## Ti2MoWS2Te6 in Cm
HSE results
remark: doubtful: it includes the strain energy of another functional's geometry
energy of mixing from TiMoSTe3 and TiWSTe3 in the P3m1 structure: -0.743 meV/atom